Within ωB97M-V without VV10//ωB97X-D3(BJ), gaseous VO(OiPr)3 (name: triisopropoxooxovanadium) (remark: not checked against measurements) is found to have a mean static electronic polarizability volume α′ of 24.4 Å³.

Within ωB97M-V without VV10//ωB97X-D3(BJ), gaseous In(NMe2)2 (name: bis(dimethylamido)indium) (remark: not checked against measurements) is found to have a mean static electronic polarizability volume α′ of 19.2 Å³.

Within ωB97M-V without VV10//ωB97X-D3(BJ), gaseous NHBr (name: bromohydridonitrogen) (remark: not checked against measurements) is found to have a mean static electronic polarizability volume α′ of 4.84 Å³.

gaseous InMe3(OH2) (name: aquatrimethylindium) was studied in ωB97M-V without VV10//ωB97X-D3(BJ) (remark: not checked against measurements), where its mean static electronic polarizability volume α′ equals 13.0 Å³.

Within ωB97M-V without VV10//ωB97X-D3(BJ), gaseous W(OH)2 (name: dihydroxotungsten) (remark: not checked against measurements; a ground state's spin is unsure) is found to have a mean static electronic polarizability volume α′ of 9.40 Å³.

Within ωB97M-V without VV10//ωB97X-D3(BJ), gaseous SOCl2 (name: thionyl chloride) (remark: not checked against measurements) is found to have a mean static electronic polarizability volume α′ of 8.51 Å³.

gaseous ZrCl3(dmp) (name: trichloro(3-dimethylaminopropyl)zirconium) was studied in ωB97M-V without VV10//ωB97X-D3(BJ) (remark: not checked against measurements), where its mean static electronic polarizability volume α′ equals 22.4 Å³.

gaseous MoCl5(OMe2) (name: pentachloro(dimethyl ether)molybdenum) was studied in ωB97M-V without VV10//ωB97X-D3(BJ) (remark: not checked against measurements), where its mean static electronic polarizability volume α′ equals 23.3 Å³.

gaseous SiF3(NH3) (name: amminetrifluorosilicon) was studied in ωB97M-V without VV10//ωB97X-D3(BJ) (remark: not checked against measurements), where its mean static electronic polarizability volume α′ equals 6.56 Å³.

gaseous Ta(NEt)Cl3 (name: trichloro(ethylimido)tantalum) was studied in ωB97M-V without VV10//ωB97X-D3(BJ) (remark: not checked against measurements), where its mean static electronic polarizability volume α′ equals 17.4 Å³.

Within ωB97M-V without VV10//ωB97X-D3(BJ), gaseous ZnEt2(PMe3) (name: diethyl(trimethylphosphine)zinc) (remark: not checked against measurements) is found to have a mean static electronic polarizability volume α′ of 21.4 Å³.

Within ωB97M-V without VV10//ωB97X-D3(BJ), gaseous NbOF3 (name: trifluorooxoniobium) (remark: not checked against measurements) is found to have a mean static electronic polarizability volume α′ of 5.71 Å³.

gaseous Ta(OEt)4 (name: tetraethoxotantalum) was studied in ωB97M-V without VV10//ωB97X-D3(BJ) (remark: not checked against measurements), where its mean static electronic polarizability volume α′ equals 24.9 Å³.

Within ωB97M-V without VV10//ωB97X-D3(BJ), gaseous Co(O)H2 (name: dihydridooxocobalt) (remark: not checked against measurements; a species has a lower, rearranged form) is found to have a mean static electronic polarizability volume α′ of 5.34 Å³.

gaseous AlEt2 (name: diethylaluminium) was studied in ωB97M-V without VV10//ωB97X-D3(BJ) (remark: not checked against measurements), where its mean static electronic polarizability volume α′ equals 14.3 Å³.

gaseous Ir(CO)2(NO) (name: dicarbonyl(nitrosyl)iridium) was studied in ωB97M-V without VV10//ωB97X-D3(BJ) (remark: not checked against measurements), where its mean static electronic polarizability volume α′ equals 13.2 Å³.

gaseous GaCl(NMe2) (name: chloro(dimethylamido)gallium) was studied in ωB97M-V without VV10//ωB97X-D3(BJ) (remark: not checked against measurements), where its mean static electronic polarizability volume α′ equals 12.3 Å³.

gaseous GeCl2(NEtMe) (name: dichloro(ethylmethylamido)germanium) was studied in ωB97M-V without VV10//ωB97X-D3(BJ) (remark: not checked against measurements), where its mean static electronic polarizability volume α′ equals 17.2 Å³.

Within ωB97M-V without VV10//ωB97X-D3(BJ), gaseous VBr (name: vanadium monobromide) (remark: not checked against measurements) is found to have a mean static electronic polarizability volume α′ of 12.6 Å³.

Within ωB97M-V without VV10//ωB97X-D3(BJ), gaseous MoCl4I (name: tetrachloroiodomolybdenum) (remark: not checked against measurements) is found to have a mean static electronic polarizability volume α′ of 21.8 Å³.

Within ωB97M-V without VV10//ωB97X-D3(BJ), gaseous IF6 (name: iodine hexafluoride) (remark: not checked against measurements) is found to have a mean static electronic polarizability volume α′ of 7.36 Å³.

gaseous SiH2(nBu) (name: butyldihydridosilicon) was studied in ωB97M-V without VV10//ωB97X-D3(BJ) (remark: not checked against measurements), where its mean static electronic polarizability volume α′ equals 12.5 Å³.

gaseous SiF2(OMe) (name: difluoro(methoxo)silicon) was studied in ωB97M-V without VV10//ωB97X-D3(BJ) (remark: not checked against measurements), where its mean static electronic polarizability volume α′ equals 6.56 Å³.

Within ωB97M-V without VV10//ωB97X-D3(BJ), gaseous Sn(allyl)Cl3 (name: (allyl)trichlorotin) (remark: not checked against measurements) is found to have a mean static electronic polarizability volume α′ of 17.6 Å³.

Within ωB97M-V without VV10//ωB97X-D3(BJ), gaseous SiF2ClI (name: chlorodifluoroiodosilane) (remark: not checked against measurements) is found to have a mean static electronic polarizability volume α′ of 10.3 Å³.

Within ωB97M-V without VV10//ωB97X-D3(BJ), gaseous PH2(SiH3) (name: (silyl)phosphine) (remark: not checked against measurements) is found to have a mean static electronic polarizability volume α′ of 8.76 Å³.

Within ωB97M-V without VV10//ωB97X-D3(BJ), gaseous SiHBr2I (name: dibromoiodosilane) (remark: not checked against measurements) is found to have a mean static electronic polarizability volume α′ of 15.2 Å³.

Within ωB97M-V without VV10//ωB97X-D3(BJ), gaseous MoO2I (name: iododioxomolybdenum) (remark: not checked against measurements) is found to have a mean static electronic polarizability volume α′ of 11.8 Å³.

Within ωB97M-V without VV10//ωB97X-D3(BJ), gaseous Zn(O2CH) (name: (formato)zinc) (remark: not checked against measurements) is found to have a mean static electronic polarizability volume α′ of 7.46 Å³.

gaseous AlCl(NMe2) (name: chloro(dimethylamido)aluminium) was studied in ωB97M-V without VV10//ωB97X-D3(BJ) (remark: not checked against measurements), where its mean static electronic polarizability volume α′ equals 12.3 Å³.

Within ωB97M-V without VV10//ωB97X-D3(BJ), gaseous InMe(SiH3) (name: methyl(silyl)indium) (remark: not checked against measurements) is found to have a mean static electronic polarizability volume α′ of 14.7 Å³.

Within ωB97M-V without VV10//ωB97X-D3(BJ), gaseous Mg(O2CH)2 (name: bis(formato)magnesium) (remark: not checked against measurements) is found to have a mean static electronic polarizability volume α′ of 7.41 Å³.